Calculations on Pb3InRu2 (space group #69) with HSE06 (remark: doubtful: the cell and its end members may not have kept one structure) yield an energy relative to the composition-weighted average of RuIn2 and RuPb2 in their P4/mmm forms of 15.23 meV per atom.